{"compound": "rutile TiO2", "space_group": "P42/mnm", "system": "vacancy of Ti, charge -1, spin 1/2, about C1 symmetry", "method": "PBEsol on HSE06 geometries", "remark": "this charge is never the stable one; the state is in doubt", "net spin on all the O atoms [electrons]": 0.99, "net spin on all the Ti atoms [electrons]": 0.01}
{"compound": "two-atom system of uncharged Os and Pt in free space", "system": "vs. Ecm, classical scattering on the repulsive part of V(r), lowest state found", "method": "scalar-relativistic MP2", "remark": "not checked against measurements; less sure, as one determinant describes the pair poorly; far from CCSD(T), as second order isn't enough", "momentum-transfer cross section (at 100 eV) [Å²]": 5.30, "momentum-transfer cross section (at 300 eV) [Å²]": 3.67}
{"compound": "F interstitial in amorphous In-Ga-Zn-O (In:Ga:Zn = 2:1:2)", "system": "charge -1, as a fluoride ion, with F bonded to Zn at 1.91 Å, Zn at 2.21 Å, In at 2.40 Å", "method": "DFT-r2SCAN", "remark": "a learned potential made the glass", "highest harmonic wavenumber of the defect's atoms, with the host held [cm-1]": 403, "Bader charge of that F [e]": -0.78}
{"compound": "amorphous InGaZnO4 of low density (4.75 g/cm³)", "system": "O atom (bonded to 2 Ga and 1 Zn; 2.81 Å from the defect) at interstitial H (charge -1; as a hydroxyl; nearest metals Zn at 2.5 Å, In at 2.9 Å, Ga at 3.3 Å, Ga at 3.4 Å and Zn at 3.6 Å)", "method": "HSE06 on r²SCAN geometries", "remark": "such values missed their lab check; a learned potential made the glass; it may ionize in a larger cell; metals trap two of the electrons, and in HSE06 such forms are almost never as stable as charge +1", "quadrupole coupling C_Q of ¹⁷O [MHz]": 5.66}
{"compound": "amorphous SiO₂ with 4.1×10¹⁴ OH/cm²", "system": "reaction OctSH → C8H17S* + H* (by S-H scission, opening one of the surface's Si-O bonds; OctSH = 1-octanethiol), cell footprint 2.90 nm², gas pressure set to 10 Pa", "method": "transition-state theory on optB88-vdW//r²SCAN+rVV10", "remark": "r2SCAN+rVV10 missed its lab check on sticking probabilities; a lower path may exist; one patch of a glass that a learned potential made; the slab has a lower form; with estimated vibrations", "Arrhenius activation energy of the reaction from the adsorbed state (250 °C) [eV]": 1.82, "log10 of the rate constant of the reaction from the adsorbed state in s⁻¹ (250 °C)": -5.6, "log10 of the reverse rate constant in s⁻¹ (250 °C)": 2.9, "log10 of the forward rate per site in s⁻¹, ignoring the reverse reaction (250 °C)": -8.1}
{"compound": "CrB-type HfPt", "system": "relaxed using the r2SCAN functional, a the shortest axis and b the longest", "method": "r²SCAN + Boltzmann transport with a constant relaxation time", "remark": "this method missed its lab check on Hall coefficients for a constant mean free path; the lattice has imaginary phonons at 295 K in one or more functionals", "ordinary weak-field Hall coefficient at 295 K (negative if electron-like) (field along a) [×10⁻¹⁰ m³/C]": -7.23, "ordinary weak-field Hall coefficient at 295 K (negative if electron-like) (field along b) [×10⁻¹⁰ m³/C]": -2.13, "ordinary weak-field Hall coefficient at 295 K (negative if electron-like) (field along c) [×10⁻¹⁰ m³/C]": -2.87, "ordinary weak-field Hall coefficient at 295 K (negative if electron-like) (averaged over directions) [×10⁻¹⁰ m³/C]": -4.08}
{"compound": "Cu", "space_group": "Fm3̄m, cubic", "system": "F adatom on the (100) surface, F adsorbed at the step and coordinated to 2 Cu in the edge row, on unreconstructed stepped (9 1̄ 1) with 11.4 Å terraces and steps parallel to [011], one F every 7.6 Å along the step", "method": "DFT-PBEsol", "height above the unrelaxed step edge [Å]": 1.32, "offset from the unrelaxed step edge towards the lower terrace [Å]": 0.46, "shortest F-Cu distance [Å]": 1.93}
{"compound": "67-degree asymmetric grain boundary joining (1̄ 3 1̄) and (2̄ 0 1) planes in TiSi₂ with the C54 structure", "system": "lattice parameters ordered a < b < c", "method": "RPBE", "remark": "not checked against measurements", "grain boundary energy [J/m²]": 1.14}
{"compound": "H:Si₀.₅Ge₀.₅(100)-2×1 (two H per dimer, one on each atom)", "system": "reaction Si-H* + HfCl4 → Si-HfCl3* + HCl (ligand exchange on a hydrogen-ended surface), surface cell area 1.22 nm²", "method": "r²SCAN+rVV10", "remark": "one random arrangement of the alloy", "length of the new Hf-Si bond in the product [Å]": 2.64}
{"compound": "Ag2 As2 Ba1", "space_group": "I4/mmm, tetragonal", "system": "r2SCAN-optimized geometry", "method": "HSE06 + Boltzmann transport with a constant mean free path", "remark": "the same calculation in r2SCAN missed its lab check; the mean Hall coefficient's sign depends on the scattering that is assumed", "ordinary weak-field Hall coefficient at 295 K (negative if electron-like) (field along a) [×10⁻¹⁰ m³/C]": -8.10, "ordinary weak-field Hall coefficient at 295 K (negative if electron-like) (field along c) [×10⁻¹⁰ m³/C]": -9.90, "ordinary weak-field Hall coefficient at 295 K (negative if electron-like) (averaged over directions) [×10⁻¹⁰ m³/C]": -8.70}
{"compound": "gas-phase silylation reaction WO₂Cl₂ + SiH₄ → WO₂(SiH₃)Cl + HCl", "method": "ωB97M-V//ωB97X-D3(BJ)", "remark": "not checked against measurements", "activation enthalpy at 298 K (from separated reactants, singlet path) [kJ/mol]": 172.3}
{"compound": "a fault with a vector of about [0.44 -0.38 0.5], which began as the Al-rich antiphase boundary on (2 1 0) with displacement vector 1/2[1 -1 1] in CsCl-type OsAl", "method": "DFT-r2SCAN", "remark": "it slid to another displacement vector as it relaxed", "radius of the largest interstitial hole, to the nearest nucleus [Å]": 1.76}
{"compound": "gold atom replacing tungsten in a free-standing 2H-WSe₂ monolayer", "method": "rev-vdW-DF2", "remark": "not checked against measurements", "formation energy when neutral (from fcc Au and bcc W) [eV]": 5.34}
{"compound": "Zr5CdPb3", "space_group": "P63/mcm", "system": "r2SCAN structure", "method": "r²SCAN + spin-orbit coupling + Boltzmann transport with a constant mean free path", "remark": "the same calculation in r2SCAN missed its lab check; so anisotropic that a polycrystal's value can lie far from the mean", "ordinary weak-field Hall coefficient at 295 K (negative if electron-like) (field along a) [×10⁻¹⁰ m³/C]": -5.37, "ordinary weak-field Hall coefficient at 295 K (negative if electron-like) (field along c) [×10⁻¹⁰ m³/C]": 14.9, "ordinary weak-field Hall coefficient at 295 K (negative if electron-like) (averaged over directions) [×10⁻¹⁰ m³/C]": 1.37}
{"compound": "Si–N bond cleavage in the silicon oxynitride cluster model Si(OSiH₃)₂(NH₂)-NHSiH₃ by HF together with H₃O⁺ in aqueous solution", "system": "explicit solvation by 3 extra waters, 1 molar etchant in preassociated form, associative channel, distinct from the lowest channel identified", "method": "LC-ωPBE-D3(BJ)/SMD//B3LYP-D4", "remark": "this method missed its lab check; ωB97M-V's Si-N barriers are far below those from measured etch rates", "Gibbs energy barrier at 25 °C (largest rise from the reactants or any minimum reached first) [kJ/mol]": 53.7}
{"compound": "clean (0001) surface of ruthenium", "system": "reaction Et2S → C2H5S* + C2H5* (Et2S = diethyl sulfide), cell footprint 1.01 nm², gas pressure set to 10 Pa", "method": "transition-state theory on r²SCAN+rVV10", "remark": "this method missed its lab check on sticking probabilities; a lower path may exist; with estimated vibrations", "log10 of the prefactor of the reaction from the adsorbed state in s⁻¹ (250 °C)": 12.9, "log10 of the rate constant of the reaction from the adsorbed state in s⁻¹ (250 °C)": 5.5}
{"compound": "H-covered GaN(0001), strained by −1.5% in its plane", "system": "reaction H* + H* → H2(g) (recombinative desorption) at two neighbouring top atoms (Ga-H and Ga-H), 0.75 ML H coverage, 1.02 nm² surface cell", "method": "r²SCAN+rVV10", "remark": "this method missed its lab check on barriers", "activation barrier [eV]": 2.59, "reverse barrier (from the adsorbed products) [eV]": 0.41}
{"compound": "antiparallel bilayer of InSe sliding from AbbA BaaB to AbbA CbbC stacking", "system": "stacking order: bottom → top, anions: uppercase", "method": "optB86b-vdW", "remark": "not checked against measurements", "lattice constant (fixed at the lone layer's) [Å]": 4.022}
{"compound": "gas-phase reaction CH3CH2CH2CH3 → CH3CHCHCH3 + H2", "method": "ωB97M-V//PBE0-D3(BJ) in PySCF", "remark": "not checked against measurements", "reaction enthalpy at 298 K [kJ/mol]": 120.4}
{"compound": "gaseous CF2ClI⁻", "system": "doublet, anion of: chlorodifluoroiodomethane", "method": "ωB97X-D3(BJ)", "zero-point energy [eV]": 0.270, "lowest harmonic wavenumber [cm-1]": 69, "highest harmonic wavenumber [cm-1]": 1088}
{"compound": "Br⁻ + AsCl₂⁺ ion-pair channel of gas-phase AsCl₂Br under electron impact", "method": "B2GP-PLYP-D3(BJ)//ωB97X-D3(BJ)", "remark": "not checked against measurements", "thermochemical threshold energy at 0 K [eV]": 7.93}
{"compound": "Sc3PbC", "space_group": "Pm-3m", "system": "r2SCAN structure", "method": "HSE06 + Boltzmann transport with a constant mean free path", "remark": "the same calculation in r2SCAN missed its lab check", "apparent carrier density from the size of the mean Hall coefficient at 295 K [×10²² cm⁻³]": 1.50, "Hall mobility at 295 K per nm of mean free path [cm²/(V s)]": 2.08}
{"compound": "Br⁻ + SOBr⁺ ion-pair channel of gas-phase SOBr₂ under electron impact", "method": "r²SCAN-D4//ωB97X-D3(BJ)", "remark": "not checked against measurements", "thermochemical threshold energy at 0 K [eV]": 7.83}
{"compound": "initially clean diamond(100)-(2×1) with symmetric dimers after adsorption of 4.0 F atoms per nm²", "system": "reaction 1/2 F2(g) → F(surface), surface unit cell of 1.01 nm²", "method": "RPBE//r²SCAN+rVV10", "remark": "r2SCAN+rVV10 missed its lab check on metals; r2SCAN+rVV10's magnetism here may be an artefact", "mean reaction energy (from zero up to this coverage) [eV]": -3.49, "mean reaction energy (from 2.0 per nm² up to this coverage) [eV]": -3.49}